DFT results

compound	space group	case	functional	density of states N(E) averaged over approximately EF ± 0.2 eV [states/eV per atom]	Fermi-surface average of vF [10⁵ m/s]
Na	Im-3m	at 4 GPa	PBE	0.389	11.39
Al2PAs	R-3m	-	LDA	0.316	7.182